HISS+SOC run on Ta2NbRu (space group Fm-3m) finished: theoretical band gap = 0.00 eV
hybrid DFT (HSE06) run on (001)-oriented SrAu3Sn3 surface (space group Pmmn), film thickness 9.5 Å finished: theoretical band gap = 0.00 eV
HSE12s run on (010)-oriented Hf4NbC2N3 surface (space group Cm), film thickness 9.0 Å finished: theoretical band gap = 0.00 eV
DFT (r2SCAN) run on (110)-oriented TlPS3 surface (space group Immm), film thickness 15.4 Å finished: theoretical band gap = 2.12 eV
hybrid DFT (HSE06) run on (11-20)-oriented LaPdGaAl surface (space group R3m), film thickness 8.5 Å finished: theoretical band gap = 0.00 eV
DFT (r2SCAN) run on (001)-oriented GeTe2 surface (space group C2/c), film thickness 20.1 Å finished: theoretical band gap = 0.43 eV [measured: GeTe2 (amorphous): optical gap = 0.85 eV (film, as-deposited, 100 nm thick, Tauc plot)]
HSE12 run on ScBr3 (space group R-3), free-standing 2D crystal, 3-layer slab finished: theoretical band gap = 4.72 eV [measured: bulk ScBr3 (R-3): optical gap = 3.5 eV (p to d band edge, approximate, optical absorption)]
r²SCAN+SOC run on (010)-oriented NaO2Br surface (space group P2_1/c), film thickness 5.7 Å finished: theoretical band gap = 2.55 eV
DFT (PBEsol) run on (010)-oriented Ga2Ge2O7 surface (space group P2_1/c), film thickness 14.6 Å finished: theoretical band gap = 1.95 eV
rev-vdW-DF2 run on (110)-oriented MoMnFeAl surface (space group F-43m), film thickness 4.1 Å finished: theoretical band gap = 0.00 eV
DFT (r2SCAN) run on AlB2, (10-11) film, about 10 Å thick finished: theoretical band gap = 0.00 eV
DFT (r2SCAN) run on Hf2As (space group P4/nmm) finished: theoretical band gap = 0.00 eV
hybrid DFT (HSE06) run on CaY3 (space group P-6m2) finished: theoretical band gap = 0.00 eV
HSE12s run on In4GaTe5 (space group Immm) finished: theoretical band gap = 0.00 eV
DFT (PBEsol) run on PdPt3P2Te6 (space group C2/m) finished: theoretical band gap = 0.00 eV
r²SCAN+SOC run on BaMg5Ga2 (space group Immm), (100) surface, 11.2 Å film finished: theoretical band gap = 0.00 eV
hybrid DFT (HSE06) run on (11-20)-oriented CoAg2Cu3 surface (space group P-3m1), film thickness 8.0 Å finished: theoretical band gap = 0.00 eV
HSE03 run on Ti2Sn3S6Se4 (space group C2/m), free-standing 2D crystal, 2-layer slab finished: theoretical band gap = 0.00 eV
SCAN run on SnGeS2Se2 (space group P1) finished: theoretical band gap = 0.65 eV
DFT (PBEsol) run on NaLiV2S4 (space group P-3m1) finished: theoretical band gap = 0.50 eV
r²SCAN+SOC run on (110)-oriented BaSrIn surface (space group F-43m), film thickness 14.4 Å finished: theoretical band gap = 0.00 eV
optPBE-vdW run on ZrRh5Al4, (101) slab, roughly 9 angstroms thick, using the ordered phase's crystallographic axes, outermost aluminum atoms replaced by indium finished: theoretical band gap = 0.00 eV
DFT (r2SCAN) run on Ag5SF4 (space group I4/m) finished: theoretical band gap = 0.00 eV
HISS+SOC run on PbSe (space group C2/m) (remark: doubtful: the gap is so narrow that the bands may be crossed or inverted) finished: theoretical band gap = 0.13 eV [measured: PbSe (phase not stated): band gap = 0.27 eV (300 K, direct, at L point)]
hybrid DFT (HSE06) run on NiAu2, (001) slab, t ≈ 13 Å, outermost Au atoms replaced with Ag finished: theoretical band gap = 0.00 eV
hybrid DFT (HSE06) run on (10-10)-oriented MgIr2Sn2 surface (space group P-3m1), film thickness 11.6 Å finished: theoretical band gap = 0.00 eV
hybrid DFT (HSE06) run on (010)-oriented FrAsH surface (space group C2/m), film thickness 8.6 Å finished: theoretical band gap = 0.22 eV
HSE06+D3(BJ) run on Ga2TeS (space group P63mc), sheet, 1 layer finished: theoretical band gap = 1.76 eV
r²SCAN+rVV10 run on (110)-oriented La2Ti2O7 surface (space group C2/m), film thickness 5.8 Å finished: theoretical band gap = 4.18 eV [measured: bulk La2Ti2O7 (monoclinic perovskite, P21): band gap = 3.8 eV]
HSE06+D3 run on GeGaBiSe (space group P3m1) finished: theoretical band gap = 0.60 eV
DFT (r2SCAN) run on (110)-oriented SnGe2 surface (space group Imma), H-passivated thin film, t = 9.9 Å finished: theoretical band gap = 1.28 eV
hybrid DFT (HSE06) run on (100)-oriented HfPt3Pd4 surface (space group Immm), film thickness 9.8 Å finished: theoretical band gap = 0.00 eV